PBEsol on r2SCAN+rVV10 geometries gives an unsupported (01-12) slab of corundum-type α-Al₂O₃ (space group R-3c) containing 8 cation layers (indexed on a 4.8 × 4.8 × 13.0 Å cell, with 1 NH3 taken up on each face per 24 Å² cell) (remark: not checked against measurements; sensitive to the arrangement of H) a magnitude of the difference between its faces' vacuum levels of 0.01 eV. r2SCAN+rVV10 predicts that an unsupported 8-cation-layer (110) slab cleaved from ferroelectric o-HfO₂ (Pca21) (polar axis c, with 3 NH3 taken up on each face per 36 Å² cell) (remark: not checked against measurements; some molecules are loosely bound and turn easily; sensitive to the arrangement of H) has a magnitude of the difference between its faces' vacuum levels of 0.01 eV and a change in ionisation energy from the bare film (from the bulk band edge, mean of both faces) of -0.81 eV. LDA on r2SCAN+rVV10 geometries gives a free-standing (100) film of 6 cation layers cut from antipolar orthorhombic (Pbca) Hf0.5Zr0.5O2 (indexed on a 10.0 × 5.2 × 5.1 Å cell, Hf and Zr in alternate planes, with 2 × (O replaced by NH) on each face per 27 Å² cell) (remark: not checked against measurements; sensitive to the arrangement of H) a magnitude of the difference between its faces' vacuum levels of 0.00 eV. LDA on r2SCAN+rVV10 geometries gives a free-standing (110) film of 4 cation layers cut from rutile (P42/mnm) TiO2 (2×1 cell, with 1 H2O taken up on each face per 38 Å² cell) (remark: not checked against measurements; sensitive to the arrangement of H) a magnitude of the difference between its faces' vacuum levels of 0.01 eV. LDA on r2SCAN+rVV10 geometries predicts that an unsupported 8-cation-layer (110) slab cleaved from ferroelectric o-ZrO₂ (Pca21) (polar axis c, with 1 H2O taken up on each face per 37 Å² cell) (remark: not checked against measurements; sensitive to the arrangement of H) has a magnitude of the difference between its faces' vacuum levels of 0.01 eV. PBEsol on r2SCAN+rVV10 geometries predicts that an isolated ZnO(11-20) slab of 10 cation planes built from the P6_3mc wurtzite phase (with 3 H2O taken up on each face per 29 Å² cell) (remark: not checked against measurements; some molecules are loosely bound and turn easily; sensitive to the arrangement of H) has a magnitude of the difference between its faces' vacuum levels of 0.01 eV.